Simulation summary

formula & space group & system & functional & remark & result \\
\hline
ZrV3Mo2N6 & #156 & neutral C_i, 48-atom supercell & r²SCAN & - & density of states within about 0.4 eV of the Fermi level 0.476 states/eV per atom \\
Al2Te5 & #12 & 2D form, 3-layer slab & r²SCAN+D3(BJ) & - & electron affinity 3.7 eV \\
ZrPdIn2 & - & (001)-oriented film, roughly 10 angstroms thick, using the ordered phase's crystallographic axes, outermost indium atoms replaced by aluminum & GGA-PBEsol & - & work function 4.2 eV \\
sillimanite (Al2SiO5) & - & vanadium at the Si position, 1 of 4 replaced & HSE & - & calculated gap between filled and empty levels 3.047 eV; net spin moment of the cell 1 μB; largest spin moment on one atom 0.765 μB \\
InAl3P2Sb2 & #35 & neutral Sb_In, 32-site supercell, all Δμ = 0 relative to the elemental phases & r²SCAN+rVV10 & doubtful: it includes the strain energy of another functional's geometry & formation energy 1.7 eV \\
As2Te3 & P-1 & Si substituting for As, 1 in 18 & TASK & - & calculated gap between filled and empty levels 0.000 eV \\
HfSn2S6 & #12 & - & r²SCAN+D3(BJ) & - & hole mass (harmonic mean over directions) 0.756 m_e \\
Hf3Te2 & #139 & 2D form, 1-layer & r²SCAN+D3(BJ) & - & calculated band gap 0.0 eV \\
Pd20Te7 & R-3 & Pt substituting for Pd (site 3 of 4), 1 in 20 & BEEF-vdW & - & density of states within about 0.4 eV of the Fermi level 0.448 states/eV per atom \\
K3AgH4 & #44 & - & HSE & - & median energy of the optical transitions 6.075 eV \\
GeSb2Te4 & R3m & Tl substituting for Ge, 1 in 4 & r²SCAN+rVV10 & - & substitution energy -0.2 eV \\
PtNi3GeSi3 & #146 & - & rev-vdW-DF2 & doubtful: the average over energy may be far from the value at the Fermi level itself, and can even change the other way & density of states within about 0.4 eV of the Fermi level 0.405 states/eV per atom \\